zinc-blende GaAs, chlorine-for-arsenic substitution
functional: r²SCAN
Bader charge of the Cl atom (defect charge +2): -0.66 e
Bader charge of the Cl atom (defect charge 0): -0.69 e

gaseous PtI3, name: platinum triiodide
functional: ωB97M-V//ωB97X-D3(BJ)
remark: not checked against measurements; probably a little low, as the bonds to iodine come out too short
vertical electron affinity: 3.81 eV

otherwise clean 2×1-reconstructed Si(001) under an in-plane strain of −3.0%, reaction SiH2* → SiH* + H* (decomposition of an adsorbed fragment; the group's H moves to a surface Si atom that is two bonds from its site) bridging the two atoms of one dimer (Si and Si), surface cell area 2.22 nm²
functional: RPBE//r2SCAN+rVV10
remark: not checked against measurements
reaction energy (to the product, at the best site found): 0.10 eV

amorphous InGaZnO4, In atom (with a share of the trapped electrons; neighbours O at 2.10, 2.31 and 2.43 Å; nearest metal Zn at 2.64 Å; 2.85 Å from the defect) at interstitial H (charge -1; as a hydroxyl; nearest metals Ga at 2.3 Å, Ga at 2.5 Å, Zn at 2.8 Å, In at 2.9 Å and In at 3.0 Å)
functional: r²SCAN
remark: a learned potential made the glass; it may ionize in a larger cell; metals trap two of the electrons, and in HSE06 such forms are almost never as stable as charge +1; includes a lasting rearrangement of the glass
gain of s electrons in the atom's sphere (relative to the same atom without the defect): 0.30

an adatom of Na on free-standing monolayer 2H-WS2
functional: rev-vdW-DF2
remark: depends on the cell's size; not checked against measurements
formation energy when neutral (from bcc Na): 0.06 eV

amorphous oxide with a metal composition of In:Ga:Zn = 2:1:3, O atom (bonded to 3 In and 1 Zn; to 3 In and 2 Zn without the defect; 3.16 Å from the defect) at an O vacancy (charge 0; the missing O was bonded to 1 In and 2 Zn; nearest metals In at 1.2 Å, Zn at 2.3 Å, Zn at 2.4 Å, In at 3.0 Å and Zn at 3.1 Å)
functional: HSE06 on r2SCAN geometries
remark: such values missed their lab check; a learned potential made the glass; includes a lasting rearrangement of the glass
quadrupole coupling C_Q of ¹⁷O: 2.44 MHz

HMe-amd adsorbed on Ru/Si-terminated CsCl-type RuSi(110), HMe-amd: N,N'-dimethylacetamidine
functional: detailed balance with unit sticking on rev-vdW-DF2
remark: this method missed its lab check on binding energies
log10 of the desorption rate constant in s⁻¹ (200 °C): 4.7
log10 of the desorption rate constant in s⁻¹ (300 °C): 7.0
log10 of the desorption rate constant in s⁻¹ (400 °C): 8.5

gas-phase electron-impact dissociative ionization Al(SiH3)Cl + e⁻ → SiH3⁺ + AlCl + 2e⁻
functional: ωB97M-V//ωB97X-D3(BJ)
remark: not checked against measurements
thermochemical threshold energy at 0 K: 8.85 eV

CH2CCH2 adsorbed on Si-terminated NiSi2(111)
functional: rev-vdW-DF2
remark: this method missed its lab check
adsorption energy (negative if bound): -2.04 eV
formation energy (against CH4(g) and H2(g)): 2.66 eV

TiO2:Ga (rutile, 4 Ga_Ti + 2 V_O in 8 f.u.), configuration: lowest energy found, geometry: stress-free, space group: P1, axes: ideal rutile with a ≤ b, single domain, 0 K, fixed strain
functional: r2SCAN+rVV10 with PBEsol's Born charges and ε∞
remark: this method missed its lab check; the rutile cell is probably only metastable; undoped rutile TiO2 comes out much too soft
mean static permittivity: 27.6
static permittivity along a: 30.0
static permittivity along b: 30.2
static permittivity along c: 22.5

FSG dielectric (SiOF) with [F] = 7 at.% (Si36F8O68), reaction Si-O + NH3 → Si-NH2 + H-O of one molecule with one Si-O bond, attack at the Si of one SiO4 unit, 1.62 Å bond taken as typical, leaving O shared by 2 Si with a bridging angle of 150°
functional: r2SCAN on r2SCAN+rVV10 geometries
remark: barely checked against measurements; the glass is a bond-switching model; probably about 0.2 eV too low, to judge by coupled cluster on molecules
transition-state energy (relative to the free gas and the empty glass): 1.71 eV
activation barrier (from the molecule's lowest state beside the bond): 1.88 eV

single Cu adatom on the W(110) surface whose outermost layer is one-quarter Mn
functional: r2SCAN+rVV10
remark: this method missed its lab check on metal adatoms; the added element's arrangement is assumed
adsorption energy from the free atom (negative if bound): -3.904 eV

bare ruthenium(0001), reaction [C5H5N]* + Ru(tmm)(CO)3 → [C5H5N]Ru(tmm)(CO)2* + CO (Ru(tmm)(CO)3 = tricarbonyl(trimethylenemethane)ruthenium) at a full inhibitor layer of pyridine (bound by pyridine → pyridine*; 2.5 per nm²), 1.57 nm² surface unit cell
functional: rev-vdW-DF2//r2SCAN+rVV10
remark: not checked against measurements
reaction energy (from the separated reactants to the adsorbed products): 0.61 eV
reaction energy (from the separated reactants to the separated products): 0.74 eV

amorphous In-Zn oxide (In:Zn = 1:1), Zn atom (neighbours O at 1.95, 1.98 and 2.12 Å; H at 1.63 Å; nearest metal In at 2.95 Å; 1.63 Å from the defect) at an O vacancy holding one H (charge +1; as H on metal; the missing O was bonded to 1 In and 3 Zn; nearest metals Zn at 1.9 Å, Zn at 2.0 Å, Zn at 2.1 Å, Zn at 2.7 Å and In at 3.0 Å)
functional: LAK on r2SCAN geometries
remark: such values missed their lab check; a learned potential made the glass; includes a lasting rearrangement of the glass
quadrupole coupling C_Q of ⁶⁷Zn: 26.2 MHz
field-gradient asymmetry η: 0.72

shorted FeCAP made of (111)-oriented Pca21 Hf0.5Zr0.5O2 and Ru(0001) electrodes, 6 cation layers, ordered alloy, hcp Ru strained to match the film, abrupt interfaces, single domain, P referenced to cubic fluorite, 1/4 extra O per outermost cation at the top interface, P pointing away from that interface
functional: PBEsol with a finer k-mesh on r2SCAN+rVV10 geometries
remark: not checked against measurements; includes any change in the interface's reconstruction
energy change from the stoichiometric interface (relative to O2 at 0 K, uncorrected): -2.22 eV per O added

metal-ferroelectric-metal stack of (001)-oriented P4mm PbTiO3 and Pd(001) electrodes at zero bias, 17 cation planes thick, ending in PbO, fcc Pd strained to fit the film, abrupt single-domain model, planes counted from the interface that the polarization points away from
functional: r2SCAN+rVV10
remark: not checked against measurements
density of states at the Fermi level in cation plane 1: 0.28 per eV per cation
density of states at the Fermi level in cation plane 2: 0.055 per eV per cation
density of states at the Fermi level in cation plane 3: 0.018 per eV per cation
density of states at the Fermi level in cation plane 4: 0.0031 per eV per cation
density of states at the Fermi level in cation plane 5: 0.00091 per eV per cation
density of states at the Fermi level in cation plane 6: 0.00015 per eV per cation

NbAl3 (I4/mmm), O migration by the interstitial mechanism, in the fastest direction, within the (001) plane, under 1 bar of O2, as if the solution stayed dilute and no compound formed
functional: r2SCAN+rVV10 + harmonic transition-state theory on rescaled r2SCAN geometries and vibrations
remark: not checked against measurements; beyond the dilute limit, so only a formal value
log10 of the permeability in atoms/(m s) (100 °C): 32.4
log10 of the permeability in atoms/(m s) (400 °C): 25.8
log10 of the permeability in atoms/(m s) (800 °C): 22.8

OH-terminated m-HfO2(-111) (terminal OH: 2.3 nm⁻², bridging OH: 2.3 nm⁻²), F atom (bonded to Si; one of 2 alike) of intact adsorbed SiF4, adsorbate coverage of 0.76 per nm²
functional: PBEsol ΔSCF on r2SCAN+rVV10 geometries
remark: its lab check passed, but had no case like this
core-level F 1s binding energy (from the vacuum level of the adsorbate-free surface, calibrated to one measured line): 690.52 eV

self-trapped holes (peroxide, charge state +2) in amorphous In-Ga-O (In:Ga = 3:1), residing within a few Å of an O atom with states at the top of the valence band, original first shell: In at 2.01, 2.09 and 2.11 Å
functional: DD-PBE0
remark: a learned potential made the glass; not checked against measurements, and a related check on crystals missed; one site in one model
transition level below conduction band (+2/0): 1.47 eV
transition level above valence band (+2/0): 1.54 eV

the reaction Zn(iPr-amd)(C2H5)* → Zn(C2H5)* + iPr-amd* on Co(0001), iPr-amd: N,N'-diisopropylacetamidinate
functional: harmonic transition-state theory on r2SCAN+rVV10//rev-vdW-DF2
remark: the same calculation in rev-vdW-DF2 missed its lab check on barriers
log10 of the forward rate constant in s⁻¹ (200 °C): 10.5
log10 of the forward rate constant in s⁻¹ (300 °C): 10.7
log10 of the forward rate constant in s⁻¹ (400 °C): 10.9
log10 of the backward rate constant in s⁻¹ (300 °C, per site at unit coverages): 7.0
log10 of the reaction probability per collision from the gas (300 °C): 0.0

TiN(100) (clean surface), inhibitor layer of chlorotrimethylsilane (bound by SiMe3Cl → SiC3H9* + Cl*), 1.78 nm² surface unit cell
functional: RPBE//r2SCAN+rVV10
remark: r2SCAN+rVV10 missed its lab check on layers' densities and losses; its electronic state is in doubt
saturation coverage (until sites run out or further molecules gain over 0.5 eV less than the first): 1.1 molecules per nm²

α-cristobalite SiO2(101) with 4.9 NH2 per nm², etch step (*O)3Si(NH2) + HF(g) + NH3(g) → (*O)2SiF(NH2) + *OH + NH3(g) (HF breaking the Si-O back bond, with NH3 as the proton's relay), 1.63 nm² supercell
functional: r2SCAN+rVV10
remark: this method missed its lab check on barriers; the surface is metastable, as it has a lower form
activation barrier (from the adsorbed state): 0.94 eV
transition-state energy (relative to the separated reactants): -0.43 eV
reverse barrier (from an intermediate): 0.13 eV

wurtzite GaN (P63mc), Al on Ga's site next to interstitial H, charge -1, Cs symmetry, atom: the defect's Al, with 1 H and 4 N as neighbours
functional: r²SCAN
single-atom (Einstein) wavenumber (stiffest axis, with all other atoms held): 459 cm-1
single-atom (Einstein) wavenumber (middle axis, with all other atoms held): 447 cm-1
single-atom (Einstein) wavenumber (softest axis, with all other atoms held): 398 cm-1

gas-phase ion-pair formation e⁻ + SiMe3(dmae) → SiMe2(dmae)⁺ + CH3⁻ + e⁻, dmae: 2-dimethylaminoethoxo
functional: B2GP-PLYP-D3(BJ)//ωB97X-D3(BJ)
remark: not checked against measurements
thermochemical threshold energy at 0 K: 7.65 eV